Simulation summary

At the r²SCAN level, Cu2Au3 (C2/m, #12) shows a 3d-projected electron count per Cu site in the occupied bands of 9.8, an occupied Cu 3d band center relative to the Fermi level of -2.46 eV, a 5d-projected electron count per Au site in the occupied bands of 9.8 and an occupied Au 5d band center relative to the Fermi level of -4.66 eV.

According to r²SCAN, LaFe3Al2 (P6/mmm, #191) has a 3p-projected electron count per Al site in the occupied bands of 2.4 and an occupied Al 3p band center relative to the Fermi level of -2.92 eV.

At the r²SCAN level, BaMgZn2Ga (Imm2, #44) shows a 5p-projected electron count per Ba site in the occupied bands of 6.0, an occupied Ba 5p band center relative to the Fermi level of -13.47 eV, a 3d-projected electron count per Zn site in the occupied bands of 10, an occupied Zn 3d band center relative to the Fermi level of -7.19 eV, a 4s-projected electron count per Ga site in the occupied bands of 1.7 and an occupied Ga 4s band center relative to the Fermi level of -5.93 eV.

At the r²SCAN level, Y2RhPt3In2 (P3m1, #156) shows a 5s-projected electron count per In site in the occupied bands of 1.2, an occupied In 5s band center relative to the Fermi level of -6.20 eV, a 5p-projected electron count per In site in the occupied bands of 2.0 and an occupied In 5p band center relative to the Fermi level of -3.37 eV.